Simulation summary

Within GGA-PBEsol, Zn2SeTe [R3m, No. 160] is found to have a volume of 25.2 Å³ per atom.
Within CHGNet 0.3.0+D3(BJ) (machine-learned potential), Al4TeSe2S [P3m1] (+0.75% biaxial strain in the (0001) plane) is found to have an energy relative to the unstrained cell of 0.731 meV/atom and a mean in-plane stress, positive in tension of 0.631 GPa.
PtNiS2 [Pmmm, No. 47] (+3% biaxial strain in the (001) plane, other dimensions held) was studied in GGA-PBEsol, where its calculated band gap equals 0.00 eV.
Fe [I4/mmm] (-3.6% biaxial strain in the (110) plane) was studied in GGA-PBEsol, where its net moment equals 0.00 μB per atom. Experimentally, Fe (bct, I4/mmm) has a saturation moment per atom of 2.2 μB (40 K, 0.8 nm film on MgO(001), Au capped, polarised neutron reflection).